| Crystal | System | Theory | Remark | Log10 of the equilibrium fractional coverage by the intact molecule, ignoring reactions (250 °C) |
|---|---|---|---|---|
| bare tungsten(110) | bis(ethylbenzene)molybdenum adsorbed on a full inhibitor layer of ethanol (bound by EtOH → C2H5O* + ½ H2; 6.7 per nm²), less one molecule per cell,, 10 Pa gas pressure, 1.48 nm² cell | transition-state theory on optB88-vdW//r2SCAN+rVV10 | not checked against measurements; a better pose may have been missed; the reference layer relaxed to a lower form; with estimated vibrations | -9.1 |
| bare ruthenium(0001) | bis(dimethylamino)dimethylsilane adsorbed, 10 Pa gas pressure, 1.01 nm² cell | transition-state theory on optB88-vdW//r2SCAN+rVV10 | not checked against measurements | -0.8 |
| amorphous SiO$_2$ with a methylated surface, used as a model of SiOCH, having 2.8 Si-CH$_3$ and 1.4 OH per square nanometer | bis(ethylcyclopentadienyl)ruthenium adsorbed on a full inhibitor layer of methanesulfonic acid (bound by MeSO3H + OH* → CH3SO3* + H2O; 0.7 per nm²), 10 Pa gas pressure, 1.45 nm² cell | transition-state theory on r2SCAN+rVV10 | not checked against measurements; one patch of a glass that a learned potential made; the slab may have a lower form; with estimated vibrations | -8.9 |
| amorphous Al2O3 with 7.2 OH per nm² | isopropoxodimethylaluminium adsorbed on a full inhibitor layer of (dimethylamino)trimethylsilane (bound by SiMe3(NMe2) + H* → SiC3H9* + C2H7N; 2.7 per nm²), 1.11 nm² cell, gas at 10 Pa | transition-state theory on r2SCAN+rVV10 | not checked against measurements; one patch of a glass that a learned potential made; the slab has a lower form; with estimated vibrations | -6.7 |
| amorphous Si3N4 with 4.3 NH2 and 4.3 NH per nm² | bis(ethylcyclopentadienyl)ruthenium adsorbed on a full inhibitor layer of butylamine (bound by BuNH2 → C4H11N*; 1.7 per nm²), less one molecule per cell,, 1.16 nm² cell, gas at 10 Pa | transition-state theory on optB88-vdW//r2SCAN+rVV10 | not checked against measurements; one patch of a glass that a learned potential made; the slab has a lower form; with estimated vibrations | -2.6 |
| amorphous HfO2 with 6.7 OH per nm² | bis(cyclopentadienyl)dimethylhafnium adsorbed on a full inhibitor layer of butanethiol (bound by BuSH + OH* → C4H9S* + H2O; 3.3 per nm²), 1.19 nm² cell, gas at 10 Pa | transition-state theory on ωB97M-V//r2SCAN+rVV10 | not checked against measurements; one patch of a glass that a learned potential made; with estimated vibrations | -6.4 |